DFT results

Crystal & Space group & Method & Volume [Å³ per atom] \\
\hline
ScCdInO$_4$ & R3m & PBE & 14.2 \\